Computed values

AM05 gives HgTe [P3221] (+2% biaxial strain in the (11-20) plane) (remark: doubtful: it relaxed to a cell whose proportions differ from the given one's by over 8%) a strain energy of 5.405 meV atom⁻¹ and an average in-plane normal stress (+ tensile, − compressive) of 1.516 GPa.

HSE gives SrCaAgAs [F-43m] (on the lattice of SrCaAgSb) a computed E_g of 0.2 eV.